First-principles data

Formula; Space group; System; Theory; Remark; Result
TaMoN; P4/nmm; -; DFT (PBEsol); -; formation energy -0.9 eV per atom
Ru₅Ta; C2/c, #15; neutral Ta vacancy, 36-atom cell; DFT (PBEsol); -; density of states within about 0.4 eV of the Fermi level 1.032 states/eV per atom
ordered In₀.₅Ga₀.₅S₀.₃₇₅Se₀.₆₂₅; P3m1, #156; neutral S-on-Se antisite defect (site 1 of 5), 48-atom cell, from the pure elements; rVV10; -; formation energy -0.4 eV
Br₆Cd₂Sn; C2/m, #12; Al replacing Cd, 1 in 8; r²SCAN+D3(BJ); doubtful: a missing or small moment may come from starting with too little spin, or none; substitution energy 1.3 eV
ordered Mg₀.₅Cd₀.₅Se; Cm, #8; -; DFT (PBEsol); -; bulk modulus 50 GPa
AlRh₂Sc₃; P4/mmm, #123; (110) slab, 9.1 Å film; r2SCAN meta-GGA; -; "mean distance to the nearest neighbour 2.723 Å; distance between the film's outermost nuclei 7.099 Å; shortest distance between two atoms 2.600 Å"
S₅SeSn₃; -; 2D form; DFT (PBEsol); doubtful; electron affinity 5.2 eV
Ge₃RhY₃; P-1, #2; As replacing Ge (next to 1 Ge, 3 Rh and 5 Y), 1 in 12; HSE06 hybrid DFT; doubtful: it includes the strain energy of another functional's geometry; substitution energy -0.5 eV
Pt₃Se₁₀Zr₂; C2/m, #12; 2D form, 1 layer; rVV10; -; ionization energy 5.4 eV
Ba₈CaSe₃Te₆; P31m, #157; -; HSE06 hybrid DFT; -; electron effective mass 0.38 electron masses
O₄V₂Zn; I4₁/amd, #141; Ru replacing vanadium, 1 in 8; DFT (PBEsol); -; "density of states within about 0.4 eV of the Fermi level 0.609 states/eV per atom; spin polarisation near the Fermi level 8.52 %; net spin moment of the cell 1.367 μB; largest spin moment on one atom 1.462 μB"
AgMg₆Pt₂; P-3m1, #164; (10-10) slab, 8.0 Å film; HSE06 hybrid DFT; -; work function 3.8 eV
CuRb₂S₄Ta; Fddd, #70; neutral Ta-on-Cu antisite defect, 32-atom cell, from the pure elements; BEEF-vdW; doubtful: it includes the strain energy of another functional's geometry; formation energy 1.2 eV
Rh4GaAl3; P4/mmm; -; DFT (PBEsol); -; density of states within about 0.4 eV of the Fermi level 0.353 states/eV per atom
O₂SrTl₂; R-3m, #166; -; HSE06+D3; -; volume 21 Å³ per atom
CuGaSe₃Zr; Cmcm, #63; (110) slab, 10.8 Å film; r2SCAN meta-GGA; -; ionization energy 5.2 eV